According to r2SCAN+SOC, tetragonal Fr2LuAgI5Br in I4mm has a hole conductivity effective mass (directional harmonic mean) of 0.596 m₀ and a Fr2LuAgBr6–Fr2LuAgI6 mixing energy (Fm-3m endmembers as reference) of 4.193 meV atom⁻¹. According to DFT-PBEsol, hexagonal close-packed ruthenium metal (-3% uniaxial strain along [11-20]) (remark: doubtful) has an energy difference ΔE with respect to the unstrained lattice of 22.51 meV atom⁻¹. According to PET-OMat-S (machine-learned potential), rhombohedral Be2Hg5Te7 in R3m has a polycrystalline shear modulus in the Voigt-Reuss-Hill approximation of 15.02 GPa, a VRH-averaged elastic modulus E of 39.58 GPa, an elastic tensor component C11 of 54.10 GPa, an elastic tensor component C12 of 24.60 GPa, an elastic tensor component C13 of 24.25 GPa and an elastic tensor component C33 of 74.67 GPa. According to r2SCANh, trigonal HgZn5S3Se3 in P3m1 has a calculated direct gap E_g,dir of 1.863 eV.